First-principles data

We ran HISS on an interstitial H defect in the near-interface region of an amorphous HfO2/monolayer MoS2 stack (0.3 Å into the monolayer MoS2 from interface 1, bonded to 1 O at charge +1, bonded to 1 Hf at charge -1, Fermi level at the VBM of monolayer MoS2, against H2 molecules) (remark: one site in one model; its depth differs with its charge; not checked against measurements) and found that its formation energy (charge -1) is 3.06 eV.